| formula | case | functional | polycrystalline Poisson's ratio ν (Hill average) | polycrystalline longitudinal sound velocity [km/s] | transverse sound velocity v_t of the polycrystalline aggregate [km/s] | Debye characteristic temperature from elastic data [K] |
|---|---|---|---|---|---|---|
| cubic perovskite PbMoO3 | in the BaMoO3 lattice | r2SCAN meta-GGA | 0.374 | 5.161 | 2.318 | 329.4 |